First-principles data

Formula	Case	Method	Remark	Activation barrier (from the adsorbed state) [eV]	Overall barrier (largest rise from any state to a later one, desorption included) [eV]
amorphous SiO2 with 1.4 free OH per nm²	etch step (*O)3Si(OH) + HCl(g) → (*O)3SiCl + H2O(g) (HCl replacing OH), at the Si that starts bonded to O at 1.62, O at 1.64, O at 1.64 and O at 1.66 Å, whose 1.62 Å bond breaks, 1.45 nm² cell	rev-vdW-DF2//r2SCAN+rVV10	r2SCAN+rVV10 missed its lab check on barriers; one patch of a glass that a learned potential made; one site of one small amorphous model; other bonds change too; the surface is metastable, as it has a lower form	1.22	1.22